Simulation summary

- Chevrel phase CaMo6S8, selenium-on-sulfur substitution (Se_S) (next to 1 Ca and 3 Mo), on 1 of 16 sublattice sites: r2SCAN density of states within about 0.4 eV of the Fermi level 0.504 states/eV per atom
- hexagonal Y7Rh3 (P63mc, no. 186): HSE06 density of states within about 0.4 eV of the Fermi level 0.857 states/eV per atom
- monoclinic Sr5SnS6 (C2/m, no. 12): HSE06 mean distance from Sr to its 6 nearest neighbours 3.010 Å
- tetragonal HfNbMn2 (P4/mmm, no. 123): LDA net moment 0.0 μB per atom